Simulation summary

Formula  Symmetry  System  Functional  Remark  Mass-weighted displacement ΔQ between the charge states (0/-1) [amu^½ Å]  Largest displacement of an atom between the charge states (0/-1) [Å]
rutile TiO2  P42/mnm  Al on Ti's site, net spin 1 μB at charge 0 and 0 μB at charge -1  HSE06  depends on the cell's size  3.93  0.25
4H-SiC  -  complex of a substitutional Ge impurity at the Si site and a C vacancy defect, on the hexagonal site of Si and the quasi-cubic site of C, net spin 0 μB at charge 0 and 1 μB at charge -1, in a metastable form at charge -1  HISS  -  1.99  0.14